* La2P (Pnnm, #58): HSE12s incompressibility 40 GPa
* Sc2Si (I4/mcm): PBEsol incompressibility 86 GPa
* Cu4ZrTe4 (I-42m): PBEsol incompressibility 62 GPa
* ordered HgSe0.8Te0.2 (R3m, #160): Stillinger-Weber (force field) incompressibility 49 GPa
* Mg2Ni5CoC2 (I4/mmm, #139): r2SCAN (remark: doubtful) incompressibility 186 GPa
* Ba3Na3AsSb2 (P-62m, #189): rVV10 incompressibility 29 GPa
* NiWTa2 (P4/mmm, #123): HSE06 incompressibility 236 GPa
* ZrTeS4 (P2/m, #10): rev-vdW-DF2 incompressibility 34 GPa
* Al2CuIr (P63mc, #186): MACE-MPA-0 (machine-learned potential) incompressibility 148 GPa
* Ta2LuLaO8 (C2, #5): PBEsol incompressibility 156 GPa
* TaCu5Al4 (P4/mmm): PBEsol incompressibility 147 GPa
* Co6MoTa (P4/mmm, #123): EAM (force field) incompressibility 186 GPa
* Ir2NiCuAl4 (Cmmm): MACE-MPA-0 (machine-learned potential) incompressibility 193 GPa
* RhCu2Ga (P4/mmm): SevenNet-0 (machine-learned potential) incompressibility 159 GPa
* AuCuBeSiSe4 (I-4, #82): PBEsol incompressibility 74 GPa
* GaBr2I (C2/m, #12): rVV10 incompressibility 15 GPa
* Ga2ZnAu2 (P-3m1, #164): MACE-MPA-0 (machine-learned potential) incompressibility 68 GPa
* Hg2MgSe3 (Cmc21, #36): PET-OMAD-S (machine-learned potential) incompressibility 48 GPa
* InAgTi5Zr (Pmm2, #25): SevenNet-l3i5 (machine-learned potential) incompressibility 109 GPa
* Ge3SiO8 (C2/m): r2SCAN incompressibility 264 GPa
* IrY (P63/mmc, #194): MACE-MPA-0 (machine-learned potential) incompressibility 110 GPa
* Ag3Pd2Mg (P6/mmm, #191): HSE06 incompressibility 91 GPa
* CuAgYSi2 (I-4m2, #119): PBEsol incompressibility 120 GPa
* Pt4Ni3Al (I4/mmm, #139): PBEsol incompressibility 241 GPa
* PdK2F3Cl (Amm2, #38): PET-MAD-S 1.6 (machine-learned potential) incompressibility 24 GPa
* ordered K0.5Na0.5AuS (Amm2, #38): MACE-MPA-0+D3(BJ) (machine-learned potential) incompressibility 22 GPa
* BeCsSb (P-6m2, #187): AM05 incompressibility 29 GPa
* MoTaSi (Cmcm, #63): PBEsol incompressibility 234 GPa
* ordered Sc2Hf0.5Ti0.5Ir3 (C2/m, #12): PET-OMAD-S (machine-learned potential) incompressibility 178 GPa
* FeMnTe2 (P-4m2, #115): rVV10 (remark: doubtful: the cells may be in different spin or electronic states, so their differences needn't come from the stated change) incompressibility 43 GPa
* Sr2ZnNBi (P21/m): PET-OMAD-S+D3(BJ) (machine-learned potential) incompressibility 50 GPa
* Zn4PbS3Se2 (C2/m, #12): PET-MAD-S 1.6 (machine-learned potential) incompressibility 57 GPa